DFT (r2SCAN) run on monoclinic O₄PdSe (No. 15) finished: mean phonon frequency (Pd) = 186 cm-1, mean phonon frequency (Se) = 325 cm-1, mean phonon frequency (O) = 457 cm-1